## As4Br3P3, neutral vacant phosphorus site (Vac_P) (site 2 of 3) in a sheet, 30-atom cell, from the pure elements
DFT (LDA) results
remark: doubtful: it includes the strain energy of another functional's geometry
E_form: 0.49 eV

## CsCl-type CsI, neutral copper interstitial (Cu_i), 32-atom cell, Cs-rich
PET-OMat-S+D3(BJ) (machine-learned potential) results
E_form: 2.80 eV

## anti-NiAs-type NNb, neutral vacant niobium site (Vac_Nb), 36-atom cell, N-rich
SevenNet-l3i5 (machine-learned potential) results
E_form: 0.32 eV

## C3Hf2N3Ti4 (space group No. 5), neutral vacant carbon site (Vac_C) (site 2 of 3), 36-atom cell, from the pure elements
DFT-PBE results
E_form: 0.79 eV

## bcc Li, neutral carbon interstitial (C_i), 54-atom cell, from the pure elements
DFT-PBEsol results
E_form: 1.74 eV

## Al4CoNiPt2 (space group No. 38), neutral vacant cobalt site (Vac_Co), under +1.5% of biaxial strain in the (001) plane (on the ordered crystal's own axes), 32-atom cell, from the pure elements
DFT-PBEsol results
E_form: 0.72 eV

## Sb2Se3, neutral selenium antisite on the antimony site (Se_Sb) (6-fold site) in a sheet, 30-atom cell, Sb-rich
PET-MAD-S 1.6 (machine-learned potential) results
E_form: 2.05 eV

## In3GaSe4 (space group P3m1), neutral Ga vacancy, 32-atom cell, from the pure elements
DFT (LDA) results
remark: doubtful: it includes the strain energy of another functional's geometry
E_form: 2.19 eV

## Mo3ReS7Te (space group No. 156), neutral vacant sulfur site (Vac_S) (site 6 of 7), 36-atom cell, from the pure elements
r²SCAN+D3(BJ) results
E_form: 3.30 eV

## SnBiSbSe4 (space group R3m), neutral Sn vacancy, 28-atom cell, from the pure elements
rev-vdW-DF2 results
E_form: 2.05 eV

## Al3As2Sb (space group P3m1), neutral Sb vacancy (site 2 of 2), 36-atom cell, from the pure elements
PET-OMat-S (machine-learned potential) results
E_form: 2.42 eV

## K2Se (space group No. 139), neutral selenium antisite on the potassium site (Se_K), under +1.5% of biaxial strain in the (001) plane, 24-atom cell, K-rich
DFT (LDA) results
remark: doubtful: it includes the strain energy of another functional's geometry
E_form: 5.95 eV

## As3RbZn4 (space group No. 123), neutral vacant arsenic site (Vac_As) (8-fold site), 32-atom cell, from the pure elements
DFT-PBEsol results
E_form: 1.44 eV

## S3SeW2 (space group No. 187), neutral vacant sulfur site (Vac_S) (site 3 of 3), 36-atom cell, from the pure elements
optB88-vdW results
remark: doubtful: it includes the strain energy of another functional's geometry
E_form: 3.40 eV

## 1T-TiS2 (space group P-3m1), neutral Ti interstitial, 27-atom cell, Ti-rich
optB88-vdW results
E_form: -2.75 eV

## LaMnSi (space group P4/nmm), neutral Mn vacancy, 24-atom cell, from the pure elements
DFT-PBEsol results
E_form: 1.43 eV

## Ge2N4Si (space group No. 9), neutral vacant nitrogen site (Vac_N) (site 3 of 4), 28-atom cell, from the pure elements
DFT-PBEsol results
remark: doubtful
E_form: 3.37 eV

## AlGaIn2N4 (space group No. 6), neutral aluminum self-interstitial (Al_i), 32-atom cell, from the pure elements
DFT-PBEsol results
E_form: 4.07 eV

## Hf3N5Zr2 (space group No. 166), neutral vacant zirconium site (Vac_Zr), 30-atom cell, from the pure elements
DFT-PBE results
E_form: 2.31 eV

## orthorhombic PtSi, neutral silicon antisite on the platinum site (Si_Pt), 32-atom cell, Pt-rich
DFT-PBEsol results
E_form: 4.54 eV

## Al4GaInN6 (space group No. 156), neutral vacant nitrogen site (Vac_N) (site 1 of 6), 36-atom cell, from the pure elements
PET-OMat-S (machine-learned potential) results
E_form: 0.49 eV

## HfO8Si2Zr (space group No. 82), neutral vacant silicon site (Vac_Si) (site 1 of 2), 24-atom cell, from the pure elements
DFT-PBE results
E_form: 13.25 eV

## Lu4NiCd (space group F-43m), neutral Lu vacancy (next to 3 Ni), 24-atom cell, from the pure elements
DFT-PBE results
remark: doubtful: it includes the strain energy of another functional's geometry
E_form: 2.22 eV

## FeB-type HfSi, neutral silicon self-interstitial (Si_i), 32-atom cell, Hf-rich
r²SCAN+D3(BJ)-ATM results
E_form: 6.50 eV